the gas-phase oxidative addition W(CO)5 + CH3OH → WH(CH3O)(CO)5 by transition-state theory with Eckart tunneling on PBE0-D3(BJ)//ωB97X-D3(BJ) (remark: the same calculation in ωB97M-V missed its lab check on rates; may be far slower at low pressure) => log₁₀[k∞(100 °C)/(cm³ molec⁻¹ s⁻¹)] -24.7, log₁₀[k∞(200 °C)/(cm³ molec⁻¹ s⁻¹)] -22.4, log₁₀[k∞(300 °C)/(cm³ molec⁻¹ s⁻¹)] -20.9, log₁₀[k∞(400 °C)/(cm³ molec⁻¹ s⁻¹)] -19.8
bare TiN(100) vs. amorphous SiO2 (4.1 OH nm⁻²), initial uptake of bis(tert-butylimido)bis(dimethylamido)molybdenum after the inhibitor ethanol (100 Pa; a full layer wherever it stays), 10 Pa precursor partial pressure by transition-state theory on rev-vdW-DF2//r2SCAN+rVV10 (no better than guessing on published processes) (remark: this method missed its lab check on sticking probabilities; first steps on ideal surfaces, not a film's selectivity; one patch of a glass that a learned potential made; the slab has a lower form; this approach missed its lab check on selectivity; uptake on SiO2 may be too high; uptake on TiN(100) may be too low) => log10 of the uptake rate on TiN(100) over that on SiO2 at 150 °C -55.6, log10 of the uptake rate on TiN(100) over that on SiO2 at 250 °C -47.1, log10 of the uptake rate on TiN(100) over that on SiO2 at 350 °C -41.3
initially unpassivated, dimerized germanium (100) in the buckled p(2×2) structure, after taking up 4.7 HBr per nm² by adsorption, removal of one surface atom as GeHBr(g), surface unit cell of 1.28 nm² by RPBE//r2SCAN+rVV10 (remark: not checked against measurements; a rebuilt layer, which a real surface needn't reach; an upper bound) => ΔE_removal at the most favorable site found, with any ligands drawn from the surface 1.64 eV
H-covered Si(001)-2×1 with rebonded SB steps, reaction Si3H8(g) + H* → SiH3* + Si2H6(g) (exchange with a surface group; the molecule's Si atom gives one of its own H atoms to the leaving group, and takes the surface's) at a surface Si atom that is rebonded to a step, 4.73 nm² cell by r2SCAN+rVV10 => d(Si-Si) of the new bond, product 2.34 angstrom, length of the newly formed Si-H bond in the product 1.49 angstrom
LiSr2Ge3 (space group Pnnm), r2SCAN structure, axes c < a < b by r2SCAN => average carrier speed at the Fermi level 5.58 ×10⁵ m/s
Si dangling-bond defect (nearest neighbors: two O, one Si) near the Si0.75Ge0.25(110)/SiO2 interface with the Si0.75Ge0.25 epitaxially strained to Si, 1.4 Å into the amorphous SiO2 from interface 1, total charge 0, reaction: Si• + H2O → Si-OH + H by r2SCAN (remark: one path at one site in one model; the released atom ends up bonded, not free; an end point may not be fully relaxed; the path dips below its start; not checked against measurements) => initial-state energy relative to the isolated neutral dangling bond and gas-phase H2O -0.30 eV
bond-breaking step SiCl2* → SiCl* + Cl* on silicon-precovered molybdenum (110), 14.3 Si nm⁻², 1.12 nm² surface supercell by RPBE//rev-vdW-DF2 => activation energy of the reverse reaction from the separately adsorbed products 0.78 eV, ETS − E(gas-phase reactant) -0.54 eV, transition-state destabilization relative to the clean surface, both energies referenced to the gas (positive = less stable) 1.56 eV
W2C (space group P-31m), Mo migration by the interstitial mechanism by r2SCAN (remark: not checked against measurements) => migration barrier within the (001) plane 0.87 eV, migration barrier in all three dimensions 1.13 eV, formation energy of the highest transition state for Mo migration, referenced to bulk Mo 6.74 eV
AlN(0001), with NH2 on three in four of the top Al atoms and NH3 on the rest, 3-hexyne adsorbed, 1.00 nm² cell, gas at 10 Pa by transition-state theory on r2SCAN+rVV10 (remark: not checked against measurements; the polar slab has an unscreened field) => log10 of the fractional coverage of physisorbed or chemisorbed intact molecules in equilibrium with the gas at 250 °C, not counting reactions -8.1
gaseous HfCl(OH)3, name: chlorotrihydroxohafnium by ωB97M-V without VV10//ωB97X-D3(BJ) (remark: not checked against measurements) => isotropic static electronic polarizability 9.62 Å³
clean Si(001) 2×1, reaction SnH4(g) → SnH3* + H* (dissociative adsorption) at neighbouring atoms of two dimers in one row (bare Ge and bare Ge), surface cell area 2.36 nm² by transition-state theory on RPBE//r2SCAN+rVV10 (remark: r2SCAN+rVV10 missed its lab check on barriers; a barrierless path may exist; a state with two lone dangling bonds may have a lower, spin-polarized form) => log10 of the rate in s⁻¹ per unoccupied site for gas-phase reactant at 1 Torr crossing the barrier at 400 °C 0.4, log10 of the rate in s⁻¹ per unoccupied site for gas-phase reactant at 1 Torr crossing the barrier at 600 °C 0.9, log10 of the rate in s⁻¹ per unoccupied site for gas-phase reactant at 1 Torr crossing the barrier at 800 °C 1.2, log10 of the rate in s⁻¹ per unoccupied site for gas-phase reactant at 1 Torr crossing the barrier at 1000 °C 1.5
amorphous Al2O3 on amorphous SiO2, Al atom (bonded to 4 O at 1.70 to 1.85 Å; 2.9 Å from the defect's centre; 3.1 Å into the amorphous Al2O3 from the interface) at an O vacancy with added H (charge +3; 1.9 Å into the amorphous Al2O3 from the interface) in a stack by r2SCAN ΔSCF on HSE06 geometries (remark: atoms' shifts narrowly missed their lab check; one small model of the interface; includes a wider rearrangement of the stack; atoms move off their sites; the passivant doesn't stay bonded at the defect; the frozen core made Al's shifts 12% off in test molecules) => XPS binding-energy shift of Al 2p from the same atom's defect-free value 1.59 eV
a-InGaZnO4 (cooling rate 270 K/ps), O atom (bonded to 3 In and 1 Zn; 2.56 Å from the defect) at an O vacancy holding two H (charge +2; as one H on metal and a hydroxyl; the missing O was bonded to 1 In, 1 Ga and 2 Zn; nearest metals Ga at 1.8 Å, Zn at 2.1 Å, In at 2.3 Å, Zn at 2.5 Å and Zn at 3.3 Å) by HSE06 on r2SCAN geometries (remark: such values missed their lab check; a learned potential made the glass) => nuclear quadrupole coupling constant C_Q of ¹⁷O 2.04 MHz
amorphous Al2O3 with 7.2 F atoms/nm², N atom (bonded to 2 H and N) of intact adsorbed N2H4, at a coverage of 0.90/nm² by HSE06 ΔSCF on r2SCAN+rVV10 geometries (remark: its lab check passed, but had no case like this; one small patch, and a learned potential made the glass; the surface is metastable, as it has a lower form) => N 1s core ionization energy (relative to the vacuum level of the surface with no adsorbate, calibrated using one experimental peak) 407.29 eV
Co (space group P6_3/mmc, No. 194), freestanding 2.97 nm thick membrane with (0001) surface orientation, made, 15 monolayers, 300 K, transport along [11-20] by r2SCAN on rescaled PBEsol geometries (remark: not checked against measurements) => G_ball/W 39.9 G₀/nm, ballistic conductance per unit cross-sectional area 1.03 ×10¹⁵ S/m², per-area ballistic conductance ratio (G/A)/(G/A)_bulk 0.973, conductivity normalised by its bulk value at the same constant τ 1.03, G↑/(G↑ + G↓) in the ballistic limit (↑ = majority spin) 54 %
(In, Ta):ZrO2, antipolar orthorhombic Pbca, In/(all cations) = 12.5%, Ta/(all cations) = 12.5%, fully relaxed Zr24In4Ta4O64 supercell, one special quasi-random structure by r2SCAN (remark: not checked against measurements) => short lattice constant of the pseudocubic cell 5.030 angstrom, length of the middle pseudocubic axis 5.090 angstrom, length of the longest pseudocubic cell edge 5.252 angstrom
Cu (space group Fm-3m), cleavage on the (100) plane, cut between atomic planes 1.79 Å apart by r2SCAN => energy per unit area to pull the two half-crystals rigidly apart by 1.4 Å 2.515 J/m^2, energy per unit area to pull the two half-crystals rigidly apart by 1.9 Å 2.998 J/m^2, energy per unit area to pull the two half-crystals rigidly apart by 2.6 Å 3.326 J/m^2, energy per unit area to pull the two half-crystals rigidly apart by 3.6 Å 3.480 J/m^2, ideal work of separation (rigid, fully separated) 3.525 J/m^2
bare rutile SnO2(110), ordered monolayer of the thiol C4H10S (R-SH → RS* + H*, R = butyl, H* on a surface anion), coverage 3.11 molecules nm⁻², 2 per surface cell by BEEF-vdW on rev-vdW-DF2 geometries (remark: this kind of calculation missed its lab check; sensitive to the slab's thickness; such changes were mostly too negative) => vacuum level shift ΔE_vac on coating, excluding band bending -1.30 eV
amorphous phase of In-Ga-Zn-O with 3:1:2 cation stoichiometry, O atom (bonded to 2 In and 1 Ga; 2.81 Å from the defect) at an O vacancy (charge 0; the missing O was bonded to 4 In; nearest metals In at 1.7 Å, In at 2.1 Å, In at 2.2 Å, In at 2.4 Å and Ga at 3.4 Å) by LAK on r2SCAN geometries (remark: such values missed their lab check; a learned potential made the glass; includes a lasting rearrangement of the glass) => nuclear quadrupole coupling constant C_Q of ¹⁷O 3.88 MHz
gaseous PCl2(NCO)⁻, doublet, anion of: dichloro(isocyanato)phosphine by ωB97X-D3(BJ) => maximum Hirshfeld atomic spin population for Cl 0.07, Hirshfeld spin population on the isocyanato ligand 0.15
elementary step AlHF* + * → AlF* + H* on Al3Ta(110) with Al termination by optB88-vdW//rev-vdW-DF2 (remark: this method puts whole depositions too far uphill) => reaction energy relative to isolated adsorbed species, without coadsorbate interactions 0.74 eV
amorphous phase of In-Ga-Zn-O with 3:1:1 cation stoichiometry, Ga atom (bonded to 5 O; 2.72 Å from the defect) at interstitial H (charge +1; as a hydroxyl; nearest metals In at 2.6 Å, Zn at 2.7 Å, In at 2.7 Å, Ga at 2.7 Å and In at 2.8 Å) by r2SCAN (remark: such values missed their lab check; a learned potential made the glass) => ⁷¹Ga quadrupole coupling C_Q (eQV_zz/h) -16.0 MHz, EFG tensor asymmetry 0.86
SiHMe3 adsorbed on 4H-SiC(0001), with one OH on each top Si atom, non-dissociative adsorption, θ = 1.02 nm⁻² by r2SCAN+rVV10 (remark: an idealized termination) => sum of the net atomic Bader charges over the adsorbate 0.01 e, adsorption-induced vacuum level shift 0.25 eV
the aqueous oxidation of the Si-H bond of SiF3-H by HO2⁻, 3 further explicit waters, etchant at 1 mol/L, multistep oxidation by LC-ωPBE-D3(BJ)/SMD//B3LYP-D4 (remark: this method missed its lab check; the change with temperature is unreliable) => log10 of the reaction rate per bond in 1/s from the Eyring equation at 80 °C with 1 M etchant -2.8